Computed values

Task: estimate the rev-vdW-DF2//r2SCAN+rVV10 result for the reaction RuO4 → RuO3* + O* at a full inhibitor layer of benzotriazole (bound by benzotriazole → C6H4N3* + ½ H2; 4.7 per nm²) on clean Cu(111) (1.48 nm² supercell) (remark: not checked against measurements; the inhibitors move aside, over an unknown barrier).
Answer: reaction energy (from the separated reactants to the adsorbed products) -0.91 eV

Task: estimate the optB88-vdW//rev-vdW-DF2 result for the reaction CHNH* → CNH* + H* on Al-terminated Al3Ta(110) (remark: not checked against measurements).
Answer: reaction energy (each species adsorbed separately) 0.97 eV

Task: estimate the r2SCAN+rVV10 result for P42/nmc tetragonal Hf0.5Zr0.5O2 containing 6.25% tin on the metal sites (Hf15Zr15Sn2O64 SQS supercell, one configuration, matched to the polar phase's (001) plane at 0% biaxial strain, own lowest-energy orientation) (remark: not checked against measurements).
Answer: shortest edge of the pseudocubic cell 5.036 Å, middle edge of the pseudocubic cell 5.073 Å and longest edge of the pseudocubic cell 5.255 Å

Task: estimate the r2SCAN+rVV10 result for a surface O atom (bonded to H and Si, and to Al of the adsorbate; donating an H bond to O; 0.1 Å below the adsorbate-free surface's top heavy atom) beside the adsorbed product of the step O-H* + AlCl3 → O-AlCl2* + HCl on α-cristobalite SiO2(101) slab with single (Q3) silanols at a coverage of 4.9 nm⁻² (0.61 nm⁻² coverage) (remark: the product may have lower forms).
Answer: bond length O-H 0.98 Å, bond length O-Si 1.70 Å, bond length O-Al (to the adsorbate) 1.91 Å and hydrogen-bond length from H to its acceptor (donated to O) 2.09 Å

Q: What does PBEsol + Boltzmann transport with a constant mean free path give for ScNi2Si2 (space group I4/mmm) (r2SCAN structure) (remark: the same calculation in r2SCAN missed its lab check)?
A: The apparent carrier density from the size of the mean Hall coefficient at 295 K is 10.0 ×10²² cm⁻³ and the Hall mobility at 295 K per nm of mean free path is 0.687 cm²/(V s).

Task: estimate the DFT-PBEsol result for Sn at the Σ5 (310)[001] symmetric tilt grain boundary in fcc Rh (one solute atom per 0.91 nm²) (remark: only its sign in r2SCAN was checked against measurements).
Answer: Rice-Wang change in the work of separation per solute atom (negative if embrittling) (solute left where the cleavage finds it) -0.88 eV

Q: What does r2SCAN with HSE06 band edges give for Ru replacing Ta (Ru(Ta)) in ferroelectric LiO3Ta (space group R3c) (remark: less sure for a partly filled d or f shell; the host's gap is unsure)?
A: The transition level above valence band (0/-1) is 3.10 eV, the transition level below conduction band (0/-1) is 2.34 eV, the transition level above valence band (-1/-2) is 3.63 eV, the transition level below conduction band (-1/-2) is 1.81 eV, the transition level above valence band (-2/-3) is 4.23 eV and the transition level below conduction band (-2/-3) is 1.21 eV.

Task: estimate the harmonic transition-state theory on r2SCAN+rVV10//rev-vdW-DF2 result for the carbon-depositing step CHCCCHCHC* → CHCHCCCH* + C* on mixed nickel/silicon-terminated NiSi(111) (remark: the same calculation in rev-vdW-DF2 missed its lab check on barriers).
Answer: log10 of the forward rate constant in s⁻¹ (200 °C) -1.2, log10 of the forward rate constant in s⁻¹ (300 °C) 1.3 and log10 of the forward rate constant in s⁻¹ (400 °C) 3.1

Task: estimate the RPBE on rescaled r2SCAN geometries result for the B–vacancy complex in cubic Mo (space group Im-3m) (equilibrium vacancies, 1 bar B2H6 + 1 bar H2, compound formation excluded) (remark: not checked against measurements; beyond the dilute limit, so only a formal value).
Answer: log10 of the solubility in B atoms per host atom (800 °C) -1.6

Task: estimate the one-shot HSE06 on r2SCAN+rVV10 orbitals and geometries result for a free-standing (100) film of 6 cation layers cut from monoclinic (P21/c) Hf0.5Zr0.5O2 (Hf and Zr in alternate planes, bare) (remark: not checked against measurements; the k-mesh can miss a band edge).
Answer: ionisation energy (mean of both faces) 8.27 eV, electron affinity (mean of both faces) 3.10 eV and theoretical band gap (counting any surface states) 5.17 eV

Q: What does DFT-r2SCAN give for Ti substituting for Ir at the unstable stacking fault for 1/6[11-2] slip on (111) in cubic Ir (space group Fm-3m)?
A: The Bader charge of Ti (on the site nearest the fault plane) is 1.62 e, the distance from Ti to its nearest atom (on the site nearest the fault plane) is 2.656 Å, the Bader charge of Ti (far from the fault) is 1.61 e, the distance from Ti to its nearest atom (far from the fault) is 2.698 Å and the relaxation volume (far from the fault) is 0.4 Å³.

Task: estimate the rev-vdW-DF2 result for the reaction RuO3* → RuO2* + O* on Ru(0001) (remark: this method missed its lab check; the saddle has no imaginary mode on a rigid slab).
Answer: activation barrier from the adsorbed reactant 0.35 eV and energy of the transition state relative to the gas-phase reactant -4.58 eV

Task: estimate the B2GP-PLYP-D3(BJ)//ωB97X-D3(BJ) result for the gas-phase dissociative ionization e⁻ + Zr(NMe2)(OH)3 → Zr(OH)3 + NMe2⁺ + 2 e⁻ (remark: not checked against measurements; a ground state's spin is unsure; the ion is taken intact, though it has a lower isomer).
Answer: thermochemical threshold energy at 0 K 12.55 eV

Q: What does ωB97X-D3(BJ) give for gaseous ZrCl2Br⁺ (singlet, cation of: bromodichlorozirconium)?
A: The Hirshfeld charge on the Zr atom is 1.00 e, the Hirshfeld charge on each Cl atom is -0.02 e and the Hirshfeld charge on the Br atom is 0.04 e.

Q: What does HISS give for amorphous gallium zinc oxide (Ga:Zn = 5:1 in atomic ratio) with interstitial hydrogen (remark: a learned potential made the glass; not checked against measurements)?
A: The standard deviation over sites of the transition level (+1/-1, counting only the hydride at -1) is 0.20 eV.

Task: estimate the B3LYP-D4/C-PCM result for the intermediate in the aqueous cleavage of the Si-Si bond of Si(GeH3)(SiH3)(OH)-SiH3 (a cluster model of SiGe) by HF (3 further explicit waters, etchant at 1 mol/L, associative path; at this point: adduct).
Answer: Si-Si distance (bond to the leaving group) 2.347 Å, Si-F distance (new bond) 1.787 Å and angle between the new bond and the bond to the leaving group 93 degrees

Task: estimate the transition-state theory on optB88-vdW//r2SCAN+rVV10 result for the reaction OH* + BuSH → SBu* + H2O (BuSH = butanethiol) on β-Si3N4(0001) surface terminated with 6.0 OH nm⁻² and 6.0 NH nm⁻² (at a gas pressure of 10 Pa, in a 1.50 nm² simulation cell) (remark: not checked against measurements; the slab has a lower form).
Answer: Arrhenius activation energy of desorption of the gaseous product (250 °C) 0.39 eV and log10 of the rate constant of desorption of the gaseous product in s⁻¹ (250 °C) 12.3

Task: estimate the HSE06 (partly with r2SCAN force constants) + T-matrix and Boltzmann transport result for La replacing In (La(In)) in rhombohedral GaInO4Zn (space group R3m) (ordered approximant, 1×10²⁶ neutral defects/m³) (remark: the same calculation in r2SCAN missed its lab check; the real, disordered material conducts heat much less well).
Answer: mean phonon-defect scattering rate from the force-constant change alone (0.5 THz) 0.0056 ns⁻¹, mean phonon-defect scattering rate from the force-constant change alone (1 THz) 0.092 ns⁻¹, mean phonon-defect scattering rate from the force-constant change alone (1.5 THz) 0.73 ns⁻¹, mean phonon-defect scattering rate from the force-constant change alone (2 THz) 48 ns⁻¹, mean phonon-defect scattering rate from the force-constant change alone (3 THz) 22 ns⁻¹ and mean phonon-defect scattering rate from the force-constant change alone (4 THz) 36 ns⁻¹

Task: estimate the r2SCAN-D4//ωB97X-D3(BJ) result for the gas-phase dissociation OsO2Cl2 → OsO2Cl + Cl (remark: not checked against measurements).
Answer: bond dissociation energy at 0 K 2.62 eV

Task: estimate the r2SCAN+rVV10 result for untwisted double-layer WS2 with staggered AbA BcB stacking order (out-of-plane pressure of 4 GPa, stacking labeled bottom to top, anions in uppercase) (remark: not checked against measurements).
Answer: theoretical band gap 1.19 eV

Q: What does transition-state theory with Eckart tunneling on ωB97M-V//ωB97X-D3(BJ) give for the gas-phase ligand exchange TiCpCl3 + Si2H6 → TiHCpCl2 + SiH3SiH2Cl (remark: not checked against measurements)?
A: The log10 of the rate constant in cm³ molecule⁻¹ s⁻¹ (100 °C, high-pressure limit) is -31.1, the log10 of the rate constant in cm³ molecule⁻¹ s⁻¹ (200 °C, high-pressure limit) is -27.8, the log10 of the rate constant in cm³ molecule⁻¹ s⁻¹ (300 °C, high-pressure limit) is -25.7 and the log10 of the rate constant in cm³ molecule⁻¹ s⁻¹ (400 °C, high-pressure limit) is -24.2.

Q: What does LC-ωPBE-D3(BJ)/SMD//B3LYP-D4 give for Si–Ge bond cleavage in SiF3-GeH3 (a cluster model of SiGe) by OH⁻ in aqueous solution (associative pathway, 3 additional explicit waters, etchant concentration 1 mol/L) (remark: this method missed its lab check; no saddle was found, so a constrained structure stands in for it)?
A: The Gibbs energy of the first transition state relative to the separated reactants (Si-O forms, 25 °C) is 46.3 kJ/mol and the Gibbs energy of the fourth transition state relative to the separated reactants (Si-O forms, 25 °C) is -1.7 kJ/mol.

Task: estimate the PBEsol on HSE06 geometries result for the Si vacancy (V(Si)) in zircon (O4SiZr) (q = -3, S = 1/2, approximate Cs symmetry) (remark: this charge is never the stable one).
Answer: net spin on all the O atoms 1.00 electrons, net spin on all the Si atoms 0.01 electrons and net spin on all the Zr atoms -0.01 electrons

Task: estimate the TASK on r2SCAN geometries result for ZnO (P63mc) with Sn on 2.08% of the Zn sites (8.8×10²⁰ cm⁻³) (periodic array of neutral dopants, at the undoped r2SCAN lattice, no spin-orbit coupling) (remark: not checked against measurements; the conduction band edge is ill-defined).
Answer: shift on doping of the lowest level into which the conduction band edge splits -0.529 eV, spectral weight of the lowest level into which the conduction band edge splits 71 %, shift on doping of the second-lowest level into which the conduction band edge splits 0.867 eV and spectral weight of the second-lowest level into which the conduction band edge splits 28 %